Simulation summary

| Formula | Theory | Shortest Al-Al bond length at the adsorbate/surface interface [Å] | Nearest surface Al distance from adsorbate I [Å] | Internal Al-C bond length of the adsorbate [Å] | Length of the longest C-C bond within the adsorbed species [Å] | Internal Al-I bond length of the adsorbate [Å] |
|---|---|---|---|---|---|---|
| surface-bound Al(C2H5)2I on aluminum-terminated θ-CuAl2(001) | rev-vdW-DF2 | 2.81 | 2.80 | 2.00 | 1.54 | 2.73 |